Computed values

We ran DFT-r2SCAN on Sr3Mg4La [#123] (using the Ba3Mg4La cell parameters) and found that its electronic DOS in a window of about ±0.2 eV centered on the Fermi energy is 1.053 states/eV per atom.
When MnP-type PdGe [#62] is calculated with WC, the electronic DOS in a window of about ±0.2 eV centered on the Fermi energy is 0.254 states/eV per atom.
We ran DFT-r2SCAN on Cr6InP [#200] (remark: doubtful) and found that its electronic DOS in a window of about ±0.2 eV centered on the Fermi energy is 0.696 states/eV per atom, its second-order elastic constant C11 is 351.9 GPa, its second-order elastic constant C12 is 123.8 GPa, its ν_H is 0.274 and its longitudinal wave velocity of the polycrystalline aggregate is 6.652 km s⁻¹.
When HfVSeTe3 [#6] (using the HfNbSeTe3 cell parameters) is calculated with DFT-r2SCAN, the electronic DOS in a window of about ±0.2 eV centered on the Fermi energy is 0.362 states/eV per atom, the electron spin polarization in an energy window around E_F is 49.21 % and the maximum site-projected spin moment is 1.780 μB.
We ran mBEEF on MgAlB4 [#191] and found that its electronic DOS in a window of about ±0.2 eV centered on the Fermi energy is 0.090 states/eV per atom.
We ran DFT (LDA) on BaIrSiO6 [#149] (+6.75% shear, axes [0001] and [11-20]) and found that its electronic DOS in a window of about ±0.2 eV centered on the Fermi energy is 0.761 states/eV per atom, its electron spin polarization in an energy window around E_F is 13.91 % and its maximum site-projected spin moment is 0.333 μB.
We ran DFT-PBEsol on In3P2Sb [#139] (1 GPa) and found that its electronic DOS in a window of about ±0.2 eV centered on the Fermi energy is 0.498 states/eV per atom.
We ran DFT (LDA) on Zr4O2SbS [P-6m2] (+2.25% shear strain between [0001] and [1-100]) and found that its electronic DOS in a window of about ±0.2 eV centered on the Fermi energy is 0.508 states/eV per atom.
We ran DFT-HSE06 on Mg4LaAl3 [#123] ((100) in-plane biaxial strain of -3%, no out-of-plane cell relaxation) and found that its electronic DOS in a window of about ±0.2 eV centered on the Fermi energy is 0.304 states/eV per atom, its energy relative to the unstrained structure is 15.98 meV atom⁻¹ and its ⟨σ_∥⟩ (tension positive) is -3.826 GPa.
When A15 Cr3Rh (+4.5% shear, axes [110] and [001]) is calculated with DFT-r2SCAN, the electronic DOS in a window of about ±0.2 eV centered on the Fermi energy is 1.502 states/eV per atom, the energy relative to the unstrained structure is 6.108 meV atom⁻¹ and the shearing stress is 3.462 GPa.
We ran SCAN on TaNi2Si2 [I4/mmm] and found that its electronic DOS in a window of about ±0.2 eV centered on the Fermi energy is 0.460 states/eV per atom.
We ran rev-vdW-DF2 on Cr3Au [#65] (remark: not the ground state; doubtful) and found that its electronic DOS in a window of about ±0.2 eV centered on the Fermi energy is 0.991 states/eV per atom and its average Fermi velocity is 3.254 10⁵ m/s.